First-principles data

Nb8Mn (I4/mmm) / r²SCAN / density: 8.41 g/cm³ / energy above competing phases: 25 meV/atom / cohesive energy: 6.06 eV/atom / states at Fermi level: 1.13 per eV per atom
Ag$_2$Au$_3$ (P4/m), (100) facet / PBEsol / work function: 4.92 eV
Bi6Zn2Ru8O27 (C2) / r²SCAN / density: 8.14 g/cm³ / energy above competing phases: 44 meV/atom / cohesive energy: 4.56 eV/atom / states at Fermi level: 0.13 per eV per atom
Ca$_2$PF (Pmmn) / r²SCAN / density: 2.55 g/cm³ / energy above competing phases: 23 meV/atom / cohesive energy: 4.52 eV/atom
LiY6S8 (Fm-3m), (100) surface / r²SCAN / surface energy: 0.64 J/m²
ThCN (C2/m), (201) facet / r²SCAN / surface energy: 0.87 J/m²
Sc5Se2 (C2/c), (311) surface / r²SCAN / work function: 3.25 eV
Sc$_2$TeS$_2$ (Immm) / r²SCAN+rVV10 / energy of formation: -1.93 eV per atom
Ca$_5$B$_4$SeO$_{14}$ (P4/mnc) / r²SCAN / calculated band gap: 3.05 eV
rock-salt lead polonide / r²SCAN / relative energy of the zinc-blende form: 222 meV per atom
BaZr(BO$_3$)$_2$ (barium zirconium borate) (R-3) / r²SCAN+rVV10 / net moment: 0.00 μB per atom
Ca$_2$BiMnO$_6$ (P2$_1$/c), (100) facet / r²SCAN / surface energy: 0.72 J/m²
FeCo$_7$ (Fm-3m), (110) facet / r²SCAN / surface energy: 2.76 J/m²
Sc3In (Pm-3m), (100) surface / r²SCAN / surface energy: 1.25 J/m²
arsenopyrite-type RuSbTe (P21/c) / r²SCAN+rVV10 / density: 8.80 g/cm³ / energy above competing phases: 16 meV/atom / cohesive energy: 4.37 eV/atom [observed: density 8.87 g/cm³ (arsenopyrite type, 298 K, X-ray density)]
Sc2TeSe2 (C2/m) / r²SCAN / net moment: 0.00 μB per atom